First-principles data

formula	symmetry	case	theory	remark	result	measured
AgF6Na	R-3m	P = 1.5 GPa	DFT (PBEsol)	without LO-TO splitting	highest-frequency Γ mode without LO–TO splitting 621 cm^-1	-
KO3	P21	-	DFT (r2SCAN)	-	density ρ 2.415 g/cc; ⟨d_NN⟩ 1.699 Å; length of lattice vector a 4.205 Å; b 5.279 Å; c-axis lattice parameter 5.481 Å; conventional unit cell angle β 100.1 °	-
CdGaSbSe	R3m	under biaxial strain of -3% in the (0001) plane, other dimensions fixed	hybrid DFT (HSE06)	-	computed E_g^dir 0.995 eV; strain energy per atom 22.65 meV/atom; mean biaxial stress (tension positive) -4.226 GPa	-
CoNbSi	F-43m	-	RPA@r2SCAN	-	formation energy per atom -0.55 eV per atom	-
S2SnTe2Zr	P3m1	under uniaxial strain of +1.5% in the [11-20] direction	DFT-LDA	-	cell volume per atom 25.5 Å3/atom	-
Mg3ZrPt4	Im-3m	-	hybrid DFT (HSE06)	-	D(E) averaged from about 0.2 eV below to about 0.2 eV above E_F 0.480 states/eV per atom	-
C3Ge5	R3m	-	mBEEF	-	D(E) averaged from about 0.2 eV below to about 0.2 eV above E_F 0.174 states/eV per atom	-
Ge2HgMgTe4	P2/m	-	DFT (PBEsol)	-	Θ_D (elastic) 202.5 K	-
OsP4Si4	P1	-	hybrid DFT (HSE06)	-	computed E_g 2.12 eV	-
Cd3MgS4	P-43m	biaxially strained by -0.8% in the (001) plane	MS2	-	cell volume per atom 24.5 Å3/atom	-
AsLa2Se	P4/mmm	-	DFT (r2SCAN)	-	cell volume per atom 29.0 Å3/atom	-
LiVZr	P4/nmm	P = 2.5 GPa	SG4	-	computed E_g 0.00 eV	-
B6Nb2Ta	R-3m	-	HISS+SOC	-	cell volume per atom 9.0 Å3/atom	-
zinc-blende CdSe	F-43m	biaxially strained by -1% in the (110) plane	PET-OMat-S (machine-learned potential)	without LO-TO splitting	highest-frequency Γ mode without LO–TO splitting 159 cm^-1	unstrained CdSe (zincblende, F-43m): zone-centre TO phonon = 169 cm⁻¹ (300 K)
AlCTaTi	P-6m2	-	DFT (r2SCAN)	-	formation energy per atom -0.77 eV per atom	-
Cd3Hg2S4Te	Imm2	+3% biaxial strain in the (100) plane, other dimensions held	Stillinger-Weber (force field)	without LO-TO splitting	highest-frequency Γ mode without LO–TO splitting 353 cm^-1	-
CN2NbW2	Amm2	-	PET-OMAD-S (machine-learned potential)	-	minimum optical phonon frequency ω_min at the Γ point (imaginary modes negative) 124.9 cm^-1	-
CSi	Imm2	P = 15 GPa	DFT (r2SCAN)	-	longest C–neighbour distance in the first coordination sphere 1.585 Å; volumetric strain -6.236 %	-
C5Si4Ti	P3m1	-	DFT (PBEsol)	-	formation energy per atom -0.19 eV per atom	-
In2Al4P3Bi3	P3m1	-	r2SCAN+SOC	-	D(E) averaged from about 0.4 eV below to about 0.4 eV above E_F 0.116 states/eV per atom	-
MgNY3	Pm-3m	-	DFT-LDA	-	minimum optical phonon frequency ω_min at the Γ point (imaginary modes negative) 118.0 cm^-1	-
Al2BiSb	I-42d	-	r2SCAN+rVV10	-	formation energy per atom -0.10 eV per atom	-
AuGaZr	F-43m	-	PBEsol on HSE06 bands+SOC	-	electron mobility (directional average, 300 K) 404.9 cm²/(V s)	-
hR24-B3W	-	-	PET-OMat-S (machine-learned potential)	-	modulus of rigidity (Hill average) 226.9 GPa; VRH-averaged elastic modulus E 543.0 GPa; elastic stiffness constant C11 626.8 GPa; elastic stiffness constant C12 116.8 GPa; elastic stiffness constant C13 185.4 GPa; elastic stiffness constant C33 465.2 GPa	-